DFT results

Crystal	System	Theory	Result
gaseous ICl⁻	doublet, anion of: iodine monochloride	ωB97X-D3(BJ)	Hirshfeld atomic charge of I -0.45 e; Hirshfeld atomic charge of Cl -0.55 e; I Hirshfeld spin population 0.62; Cl Hirshfeld spin population 0.38
gaseous IF6⁻	singlet, anion of: iodine hexafluoride	ωB97X-D3(BJ)	Hirshfeld atomic charge of I 0.89 e; minimum Hirshfeld charge on a single F atom -0.39 e; highest net charge on an individual fluorine atom from Hirshfeld population analysis -0.24 e